{"compound": "a-In–Ga–Zn–O with cation ratio In:Ga:Zn = 1:2:1", "system": "Ga atom (neighbours O at 1.82, 1.87, 1.89 and 1.89 Å; nearest metal Zn at 2.79 Å; 3.69 Å from the defect) at interstitial H (charge 0; as H on metal; nearest metals Zn at 1.6 Å, Ga at 2.6 Å, Zn at 3.2 Å, Ga at 3.4 Å and In at 3.4 Å)", "method": "r²SCAN", "remark": "a learned potential made the glass; the structure isn't a minimum in HSE06; this form is never the stable one in HSE06", "net s spin on the atom (in its PAW sphere) [electrons]": -0.002, "net p spin on the atom (in its PAW sphere) [electrons]": -0.001, "net d spin on the atom (in its PAW sphere) [electrons]": 0.002}
{"compound": "dried amorphous SiO2 with 1.4 × 10¹⁴ free OH/cm² and strained, exposed surface Si", "system": "reaction AsH3 → AsH2* + H* (opening one of the surface's Si-O bonds), lateral cell area: 1.45 nm²", "method": "r2SCAN+rVV10", "remark": "not checked against measurements; one patch of a glass that a learned potential made; the slab has a lower form", "reaction energy (from the separated reactants to the adsorbed products) [eV]": -0.61}
{"compound": "aqueous [Ru(NH3)2(OH)(H2O)3]⁺ ion", "system": "octahedral, S = 0", "method": "B3LYP-D4/C-PCM with no outer waters", "O-H bond length of the most positive H [Å]": 0.970, "zero-point energy [kJ/mol]": 431.6, "coordination number of Ru": 6}
{"compound": "interstitial O in amorphous In-Ga-Zn oxide (In:Ga:Zn = 3:1:1)", "system": "charge 0, as a peroxide ion, with O bonded to Zn at 2.01 Å, Zn at 2.01 Å, Zn at 2.09 Å, and O bonded to Zn at 1.95 Å, In at 2.42 Å, Zn at 2.46 Å", "method": "r²SCAN", "remark": "a learned potential made the glass", "O-O bond length [Å]": 1.494, "highest harmonic wavenumber of the defect's atoms, with the host held [cm-1]": 857, "mean Bader charge of that O [e]": -0.71}
{"compound": "dissociation of adsorbed SiClCH3 into adsorbed SiCH3 and an adsorbed Cl atom on Si-terminated IrSi(011) (axes b < a < c)", "method": "optB88-vdW//rev-vdW-DF2", "remark": "not checked against measurements", "reaction energy (each species adsorbed separately) [eV]": 0.05}
{"compound": "elementary step BH2Cl* + * → BHCl* + H* on Mo(111)", "method": "harmonic transition-state theory on RPBE//rev-vdW-DF2", "remark": "the barrier may be far too high, as the path may not begin at the reactant's lowest pose; a reactant or product has no intact minimum; further bonds break past the saddle", "log10 of the forward rate constant in s⁻¹ (200 °C)": 9.5, "log10 of the forward rate constant in s⁻¹ (300 °C)": 10.2, "log10 of the forward rate constant in s⁻¹ (400 °C)": 10.7, "log10 of the reaction probability per collision from the gas (300 °C)": 0.0}
{"compound": "gaseous V(SH)2", "system": "name: bis(sulfanyl)vanadium", "method": "binary-encounter-Bethe (BEB) theory on Hartree-Fock orbitals with an ωB97M-V threshold", "remark": "not checked against measurements; its ionization threshold is unsure; Hartree-Fock's electronic state may differ from DFT's", "total electron-impact ionization cross section at 10 eV [Å²]": 0.171, "total electron-impact ionization cross section at 12 eV [Å²]": 1.28, "total electron-impact ionization cross section at 15 eV [Å²]": 3.22, "total electron-impact ionization cross section at 20 eV [Å²]": 6.18, "total electron-impact ionization cross section at 30 eV [Å²]": 9.53, "total electron-impact ionization cross section at 50 eV [Å²]": 11.7}
{"compound": "F⁺ loss from the rearranged gas-phase CuHF⁺ ion to give CuH", "method": "ωB97M-V//ωB97X-D3(BJ)", "remark": "not checked against measurements", "dissociation energy at 0 K [eV]": 13.67}
{"compound": "Σ15 (5-12)[11-2] symmetric tilt grain boundary in CsCl-type NiAl", "method": "RPBE", "remark": "not checked against measurements", "grain boundary energy [J/m²]": 1.051}
{"compound": "Si(111), with one H on each top Si atom", "system": "etch step (*Si)GeH2Cl → *SiH + GeHCl(g) (GeHCl leaving), 1.15 nm² cell", "method": "HSE06-D3(BJ)//r2SCAN+rVV10", "remark": "r2SCAN+rVV10 missed its lab check on desorption", "reaction energy (to the separated products) [eV]": 1.82}
{"compound": "bare amorphous InGaZnO4 substrate", "system": "surface Zn atom (bonded to 3 O, and to C of the adsorbate; 1.7 Å below the adsorbate-free surface's top heavy atom) beside reacted MgCp2 (split into C5H5Mg (on O and Zn) and C5H5 (on In)), surface concentration Γ = 0.86 nm⁻²", "method": "r2SCAN ΔSCF on r2SCAN+rVV10 geometries", "remark": "its lab check passed, but had no case like this; one small patch, and a learned potential made the glass; other products may be lower", "core-level Zn 2p3/2 binding-energy shift (relative to the substrate's own line) [eV]": 0.35, "initial-state part of the Zn 2p3/2 shift (relative to the substrate's own line) [eV]": 0.61, "final-state (screening) part of the Zn 2p3/2 shift (relative to the substrate's own line) [eV]": -0.26}
{"compound": "Si dangling bond (backed by three N) with added H near the interface of SiO2 on Si3N4 (model 2)", "system": "2.3 Å into the a-Si3N4 from interface 1", "method": "HISS", "remark": "one site in one model; shallow levels aren't counted; a lower structure may be missing", "stable charge across the gap of amorphous Si3N4 [e]": 0.00}
{"compound": "alpha-Al2O3", "space_group": "R-3c", "system": "vacancy of Al next to interstitial H, in its lowest form at each charge", "method": "DD-r2SCAN", "remark": "the spin is unsure; the supercell may bias an open shell's anisotropy; not checked against measurements", "slope of the formation energy with tensile biaxial strain in the (001) plane (charge 0) [meV/%]": -52, "slope of the formation energy with tensile strain under uniaxial stress along [100] (charge 0, minimum over orientations) [meV/%]": -34, "slope of the formation energy with tensile strain under uniaxial stress along [100] (charge 0, maximum over orientations) [meV/%]": 0}
{"compound": "substitutional Mg atom in the top layer of Ti(0001)", "method": "BEEF-vdW on rescaled rev-vdW-DF2 geometries", "remark": "the same calculation in rev-vdW-DF2 missed its lab check on pure metals; magnetic, but relaxed without spin; run without spin, though it may be magnetic", "substitution energy (Mg taken from solid Mg, Ti returned to solid Ti) [eV]": -0.41}
{"compound": "an isolated pair of neutral Ar and W atoms", "system": "lowest electronic state found, head-on collision, by centre-of-mass energy", "method": "scalar-relativistic r2SCAN", "remark": "not checked against measurements", "distance of closest approach (at 300 eV) [Å]": 0.836, "distance of closest approach (at 1000 eV) [Å]": 0.598, "distance of closest approach (at 3000 eV) [Å]": 0.4239}
{"compound": "GaN", "space_group": "P6_3mc", "system": "wurtzite phase, tensile loading in the [0001] direction under 4 GPa constant confining pressure, remaining stresses relaxed, stress and strain measured from the hydrostatically compressed state", "method": "r²SCAN", "distance between the Ga-N neighbours that the load stretches most (at 0% tensile strain) [Å]": 1.942, "distance between the Ga-N neighbours that the load stretches most (at 1% tensile strain) [Å]": 1.951, "distance between the Ga-N neighbours that the load stretches most (at 2.5% tensile strain) [Å]": 1.968, "distance between the Ga-N neighbours that the load stretches most (at 5% tensile strain) [Å]": 2.000, "distance between the Ga-N neighbours that the load stretches most (at 7.5% tensile strain) [Å]": 2.037, "distance between the Ga-N neighbours that the load stretches most (at 10% tensile strain) [Å]": 2.085}
{"compound": "orthorhombic Hf0.5Zr0.5O2 film between (001)-oriented tungsten electrodes, with 6.0 extra oxygen atoms per square nanometer", "system": "Zr atom (bonded to 7 O at 2.08 to 2.25 Å and 1 H at 2.38 Å; bonded to the added H; 2.7 Å into the orthorhombic Hf0.5Zr0.5O2 from the electrode's outer plane that the polarization points towards) at interstitial H (0.4 Å outside the electrode's outer plane that the polarization points towards) in a stack", "method": "PBEsol ΔSCF on r2SCAN geometries", "remark": "atoms' shifts narrowly missed their lab check; one small model of the interface; the stack has a lower, rebuilt form; a final state screened by an electron from the metal, up to 1 eV under the poorly screened one; the oxide's binding energies are probably too high", "difference of the Zr 3d binding energy from that of gaseous ZrF4 (the solid's counted from the Fermi level, and the gas's from the vacuum level) [eV]": -9.31}
{"compound": "the gas-phase dissociative electron attachment e⁻ + n-C3F7I → CF3CF2CFI⁻ + F", "system": "parent molecule: heptafluoro-1-iodopropane", "method": "B2GP-PLYP-D3(BJ)//ωB97X-D3(BJ)", "remark": "not checked against measurements", "thermochemical threshold energy at 0 K [eV]": 2.43}
{"compound": "AlN (wurtzite), B content 12.5% of cation sites", "system": "stress-free, one Al42B6N48 SQS, homogeneous ferroelectric reversal along the path through the layered-hexagonal nonpolar reference", "method": "LDA", "spontaneous polarization (half the charge switched along c) [μC/cm²]": 142.7}
{"compound": "(000-1)-oriented 4H-SiC with its surface capped by H atoms", "system": "neutral O atom on C's site, periodic cell with a 0.98 nm² cross section", "method": "rev-vdW-DF2//r2SCAN+rVV10", "remark": "r2SCAN+rVV10 missed its lab check; includes a rearrangement of the surface", "segregation energy from the fifth atomic layer to the third atomic layer (negative if favourable) [eV]": 0.28}
{"compound": "SiH2(NEt2)2 adsorbed on TiN(111), with a full layer of NH in the places of the next N", "system": "associative (non-dissociative) adsorption at 0.68 nm⁻²", "method": "r2SCAN+rVV10", "remark": "an idealized termination", "shortest nonbonded distance from adsorbate H to surface H [Å]": 2.01}
{"compound": "the gas-phase reaction TeH(vinyl) → Te + C2H4", "method": "transition-state theory on ωB97M-V//PBE0-D3(BJ)", "remark": "not checked against measurements; the products need a change of spin", "log10 of the high-pressure rate constant in s⁻¹ (200 °C)": -2.5, "log10 of the high-pressure rate constant in s⁻¹ (300 °C)": 0.2, "log10 of the high-pressure rate constant in s⁻¹ (400 °C)": 2.1}
{"compound": "vacuum-separated ZrO2 (101) slab containing 8 cation planes and constructed from the non-centrosymmetric orthorhombic structure (space group Pca2_1)", "system": "polar axis along c, 3 O per surface replaced by 2 F each, per 37 Å² cell", "method": "r2SCAN+rVV10", "remark": "not checked against measurements; it may have no barrier to the lower form; only metastable", "change from the bulk in the spacing between cation layers 7 and 8 (counted from the polarization's positive face) [%]": 2.6}
{"compound": "Br-substituted AlN(0001) (3.0 NH2 replaced per nm², top Al initially 75% NH2-capped and 25% NH3-capped)", "system": "lateral cell area of 1.00 nm²", "method": "RPBE//r2SCAN+rVV10", "remark": "a rebuilt layer, which a real surface needn't reach; the polar slab has an unscreened field", "shift of the vacuum level from the unmodified surface (against the potential deep in the slab) [eV]": 1.59}